An O atom (bonded to 1 In and 2 Zn; 3.24 Å from the defect) at interstitial H (charge -1; as H on metal; nearest metals Zn at 1.8 Å, In at 1.9 Å, In at 2.8 Å, Zn at 3.1 Å and Ga at 3.3 Å) in amorphous 3:1:2 indium-gallium-zinc oxide was studied in HSE06 on r²SCAN geometries (remark: such values missed their lab check; a learned potential made the glass; usually not the lowest form at this charge), where its NQCC C_Q for ¹⁷O equals 4.22 MHz.

Within HSE06 on r²SCAN geometries, an O atom (of a hydroxyl; neighbours Ga at 2.07 Å (which has 5 O), In at 2.21 Å (6 O), In at 2.46 Å (5 O); H at 0.986 Å; 0.99 Å from the defect) at interstitial H (charge -1; as a hydroxyl; nearest metals Ga at 2.5 Å, In at 2.7 Å, Ga at 2.8 Å, In at 3.0 Å and Zn at 3.1 Å) in amorphous 1:1:2 indium-gallium-zinc oxide (remark: such values missed their lab check; a learned potential made the glass; the structure isn't a minimum in HSE06; metals trap two of the electrons, and in HSE06 such forms are almost never as stable as charge +1; includes a lasting rearrangement of the glass) is found to have a NQCC C_Q for ¹⁷O of -4.95 MHz and an electric field gradient asymmetry parameter of 0.49.

Within HSE06 on r²SCAN geometries, an O atom (bonded to 2 In and 1 Ga; 3.18 Å from the defect) at interstitial H (charge +1; as a hydroxyl; nearest metals Ga at 2.4 Å, Ga at 2.5 Å, In at 2.7 Å, Ga at 2.8 Å and In at 3.5 Å) in a-InGaZnO4 at a low density of 5.53 g/cm³ (remark: such values missed their lab check; a learned potential made the glass) is found to have a NQCC C_Q for ¹⁷O of 4.41 MHz.

Within HSE06 on r²SCAN geometries, an O atom (bonded to 3 Ga; 3.22 Å from the defect) at an O vacancy (charge 0; the missing O was bonded to 4 Ga; nearest metals Ga at 1.3 Å, Ga at 1.6 Å, Ga at 2.3 Å, Ga at 2.3 Å and Ga at 3.4 Å) in amorphous ternary oxide containing indium and gallium in a mole ratio of 1 to 5 (remark: such values missed their lab check; a learned potential made the glass) is found to have a NQCC C_Q for ¹⁷O of 6.09 MHz.

Within HSE06 on r²SCAN geometries, an O atom (bonded to 3 In; to 4 In without the defect; 3.20 Å from the defect) at an O vacancy holding one H (charge +1; as H on metal; the missing O was bonded to 3 In and 1 Ga; nearest metals In at 1.9 Å, In at 2.5 Å, In at 2.6 Å, Ga at 2.7 Å and Zn at 3.0 Å) in amorphous 1:2:1 indium-gallium-zinc oxide (remark: such values missed their lab check; a learned potential made the glass; includes a lasting rearrangement of the glass) is found to have a NQCC C_Q for ¹⁷O of 3.46 MHz.

Within HSE06 on r²SCAN geometries, an O atom (bonded to 1 Ga and 2 Zn; 2.82 Å from the defect) at an O vacancy (charge +2; the missing O was bonded to 1 Ga and 3 Zn; nearest metals Zn at 2.1 Å, Zn at 2.4 Å, Ga at 2.5 Å, Ga at 2.9 Å and Zn at 3.2 Å) in amorphous In-Ga-Zn oxide (In:Ga:Zn = 1:3:6) (remark: such values missed their lab check; a learned potential made the glass; the structure isn't a minimum in HSE06; includes a lasting rearrangement of the glass) is found to have a NQCC C_Q for ¹⁷O of 6.01 MHz.

An O atom (bonded to 4 Zn; 3.72 Å from the defect) at interstitial H (charge -1; as a hydroxyl; nearest metals Zn at 2.4 Å, Zn at 2.5 Å, Zn at 2.5 Å, Zn at 2.5 Å and Zn at 2.6 Å) in amorphous ternary oxide containing indium and zinc in a mole ratio of 1 to 5 was studied in HSE06 on r²SCAN geometries (remark: such values missed their lab check; a learned potential made the glass; it may ionize in a larger cell; metals trap two of the electrons, and in HSE06 such forms are almost never as stable as charge +1), where its NQCC C_Q for ¹⁷O equals 2.77 MHz.

An O atom (bonded to 3 In and 1 Zn; 2.66 Å from the defect) at interstitial H (charge -1; as H on metal; nearest metals In at 2.0 Å, In at 2.0 Å, Zn at 2.8 Å, In at 2.9 Å and In at 3.8 Å) in amorphous ternary oxide containing indium and zinc in a mole ratio of 1 to 1 was studied in DFT-r2SCAN (remark: such values missed their lab check; a learned potential made the glass; usually not the lowest form at this charge), where its NQCC C_Q for ¹⁷O equals -2.04 MHz and its electric field gradient asymmetry parameter equals 0.85.

Within DFT-r2SCAN, an O atom (neighbours Ga at 1.88 Å (which has 4 O), In at 2.11 Å (5 O), In at 2.25 Å (6 O); 3.24 Å from the defect) at an O vacancy holding one H (charge -1; as H on metal; the missing O was bonded to 2 In and 2 Zn; nearest metals Zn at 2.0 Å, Zn at 2.1 Å, In at 2.1 Å, In at 2.3 Å and In at 3.7 Å) in amorphous In-Ga-Zn oxide (In:Ga:Zn = 5:1:6) (remark: such values missed their lab check; a learned potential made the glass; metals trap two of the electrons, and in HSE06 such forms are almost never as stable as charge +1; includes a lasting rearrangement of the glass) is found to have a NQCC C_Q for ¹⁷O of 2.52 MHz and an electric field gradient asymmetry parameter of 0.68.

Within LAK on r²SCAN geometries, an O atom (of a hydroxyl; neighbours In at 2.11 Å (which has 6 O), In at 2.24 Å (6 O); H at 0.983 Å; 0.98 Å from the defect) at interstitial H (charge -1; as a hydroxyl; nearest metals In at 2.4 Å, In at 2.5 Å, Ga at 2.9 Å, Ga at 2.9 Å and In at 3.1 Å) in amorphous 4:2:3 indium-gallium-zinc oxide (remark: such values missed their lab check; a learned potential made the glass; it may ionize in a larger cell; metals trap two of the electrons, and in HSE06 such forms are almost never as stable as charge +1; includes a lasting rearrangement of the glass) is found to have a NQCC C_Q for ¹⁷O of 5.98 MHz and an electric field gradient asymmetry parameter of 0.84.

An O atom (bonded to 2 Ga and 1 Zn; 3.32 Å from the defect) at an O vacancy (charge +2; the missing O was bonded to 2 Ga and 2 Zn; nearest metals Zn at 1.6 Å, Zn at 2.1 Å, Ga at 2.4 Å, Ga at 2.9 Å and Zn at 3.1 Å) in amorphous Ga-Zn oxide (Ga:Zn = 1:2) was studied in HSE06 on r²SCAN geometries (remark: such values missed their lab check; a learned potential made the glass; includes a lasting rearrangement of the glass), where its NQCC C_Q for ¹⁷O equals 5.98 MHz.

Within DFT-r2SCAN, an O atom (bonded to 1 In and 2 Ga; 3.05 Å from the defect) (the higher in coupling of 2 such) at an O vacancy (charge +2; the missing O was bonded to 1 In and 2 Ga; nearest metals In at 2.1 Å, Ga at 2.2 Å, Ga at 2.3 Å, Ga at 2.7 Å and Ga at 3.2 Å) in amorphous In-Ga oxide (In:Ga = 1:1) (remark: such values missed their lab check; a learned potential made the glass; includes a lasting rearrangement of the glass) is found to have a NQCC C_Q for ¹⁷O of 6.61 MHz and an electric field gradient asymmetry parameter of 0.12.